First-principles data

Cu1 Ga1 O4 Pt1 (Imma)
functional: r2SCAN
root-mean-square displacement of copper atoms along a at 298 K: 0.111 Å
rms vibrational amplitude of Cu in the b direction at 298 K: 0.098 Å
298 K rms displacement ⟨u_c²⟩^(1/2) of copper atoms: 0.104 Å
root-mean-square displacement of platinum atoms along a at 298 K: 0.056 Å
rms vibrational amplitude of Pt in the b direction at 298 K: 0.050 Å
298 K rms displacement ⟨u_c²⟩^(1/2) of platinum atoms: 0.053 Å

Cs2 Ni1 P2 S6 (P2_1/c)
functional: r2SCAN+rVV10
root-mean-square displacement of cesium atoms along a at 298 K: 0.167 Å
rms vibrational amplitude of Cs in the b direction at 298 K: 0.147 Å
298 K rms displacement ⟨u_c²⟩^(1/2) of cesium atoms: 0.156 Å
root-mean-square displacement of nickel atoms along a at 298 K: 0.109 Å
rms vibrational amplitude of Ni in the b direction at 298 K: 0.128 Å
298 K rms displacement ⟨u_c²⟩^(1/2) of nickel atoms: 0.121 Å

Ag1 Mn1 S4 Sn1 (Imma)
functional: r2SCAN
root-mean-square displacement of tin atoms along a at 298 K: 0.103 Å
rms vibrational amplitude of Sn in the b direction at 298 K: 0.085 Å
298 K rms displacement ⟨u_c²⟩^(1/2) of tin atoms: 0.104 Å
root-mean-square displacement of sulfur atoms along a at 298 K: 0.096 Å
rms vibrational amplitude of S in the b direction at 298 K: 0.094 Å
298 K rms displacement ⟨u_c²⟩^(1/2) of sulfur atoms: 0.104 Å

Dy1 O6 Ru1 Sr2 (P2_1/c)
functional: r2SCAN
root-mean-square displacement of ruthenium atoms along a at 298 K: 0.053 Å
rms vibrational amplitude of Ru in the b direction at 298 K: 0.053 Å
298 K rms displacement ⟨u_c²⟩^(1/2) of ruthenium atoms: 0.054 Å
root-mean-square displacement of oxygen atoms along a at 298 K: 0.088 Å
rms vibrational amplitude of O in the b direction at 298 K: 0.091 Å
298 K rms displacement ⟨u_c²⟩^(1/2) of oxygen atoms: 0.090 Å

MnCr2Se4 (C2/m)
functional: r2SCAN
root-mean-square displacement of selenium atoms along a at 298 K: 0.089 Å
rms vibrational amplitude of Se in the b direction at 298 K: 0.082 Å
298 K rms displacement ⟨u_c²⟩^(1/2) of selenium atoms: 0.082 Å

Sr3YFeO6 (R-3c)
functional: r2SCAN+U
298 K rms displacement ⟨u_c²⟩^(1/2) of oxygen atoms: 0.077 Å
rms displacement of O perpendicular to c at 298 K: 0.087 Å

magnesium fluoride (I4_1/amd)
functional: r2SCAN
298 K rms displacement ⟨u_c²⟩^(1/2) of magnesium atoms: 0.084 Å
rms displacement of Mg perpendicular to c at 298 K: 0.081 Å
298 K rms displacement ⟨u_c²⟩^(1/2) of fluorine atoms: 0.094 Å
rms displacement of F perpendicular to c at 298 K: 0.105 Å

Ag2 B1 Ga1 O4 (I-4)
functional: r2SCAN
298 K rms displacement ⟨u_c²⟩^(1/2) of oxygen atoms: 0.107 Å
rms displacement of O perpendicular to c at 298 K: 0.094 Å

yttrium scandate (P6_3cm)
functional: r2SCAN
298 K rms displacement ⟨u_c²⟩^(1/2) of yttrium atoms: 0.071 Å
rms displacement of Y perpendicular to c at 298 K: 0.060 Å
298 K rms displacement ⟨u_c²⟩^(1/2) of scandium atoms: 0.060 Å
rms displacement of Sc perpendicular to c at 298 K: 0.064 Å
298 K rms displacement ⟨u_c²⟩^(1/2) of oxygen atoms: 0.074 Å
rms displacement of O perpendicular to c at 298 K: 0.074 Å

V6Si5 (Ibam)
functional: r2SCAN
root-mean-square displacement of vanadium atoms along a at 298 K: 0.058 Å
rms vibrational amplitude of V in the b direction at 298 K: 0.060 Å
298 K rms displacement ⟨u_c²⟩^(1/2) of vanadium atoms: 0.061 Å
root-mean-square displacement of silicon atoms along a at 298 K: 0.060 Å
rms vibrational amplitude of Si in the b direction at 298 K: 0.060 Å
298 K rms displacement ⟨u_c²⟩^(1/2) of silicon atoms: 0.070 Å

CFTS (P-42m)
functional: r2SCAN
298 K rms displacement ⟨u_c²⟩^(1/2) of sulfur atoms: 0.094 Å
rms displacement of S perpendicular to c at 298 K: 0.098 Å

Ag2 Al1 Ga1 Te4 (I-4)
functional: r2SCAN+rVV10
298 K rms displacement ⟨u_c²⟩^(1/2) of silver atoms: 0.173 Å
rms displacement of Ag perpendicular to c at 298 K: 0.171 Å
298 K rms displacement ⟨u_c²⟩^(1/2) of gallium atoms: 0.120 Å
rms displacement of Ga perpendicular to c at 298 K: 0.123 Å
298 K rms displacement ⟨u_c²⟩^(1/2) of aluminum atoms: 0.118 Å
rms displacement of Al perpendicular to c at 298 K: 0.121 Å

ordered GeSe0.875S0.125 (P-1)
functional: r2SCAN+rVV10
root-mean-square displacement of sulfur atoms along a at 298 K: 0.110 Å
rms vibrational amplitude of S in the b direction at 298 K: 0.110 Å
298 K rms displacement ⟨u_c²⟩^(1/2) of sulfur atoms: 0.121 Å

Ba2 P3 Zn2 (C2/m)
functional: r2SCAN+rVV10
root-mean-square displacement of phosphorus atoms along a at 298 K: 0.089 Å
rms vibrational amplitude of P in the b direction at 298 K: 0.096 Å
298 K rms displacement ⟨u_c²⟩^(1/2) of phosphorus atoms: 0.091 Å

florenskyite (TiFeP)
functional: r2SCAN
root-mean-square displacement of titanium atoms along a at 298 K: 0.061 Å
rms vibrational amplitude of Ti in the b direction at 298 K: 0.064 Å
298 K rms displacement ⟨u_c²⟩^(1/2) of titanium atoms: 0.062 Å
root-mean-square displacement of iron atoms along a at 298 K: 0.062 Å
rms vibrational amplitude of Fe in the b direction at 298 K: 0.078 Å
298 K rms displacement ⟨u_c²⟩^(1/2) of iron atoms: 0.060 Å

Cl8 In2 Mn3 (C2/m)
functional: r2SCAN+U+rVV10
root-mean-square displacement of chlorine atoms along a at 298 K: 0.185 Å
rms vibrational amplitude of Cl in the b direction at 298 K: 0.156 Å
298 K rms displacement ⟨u_c²⟩^(1/2) of chlorine atoms: 0.157 Å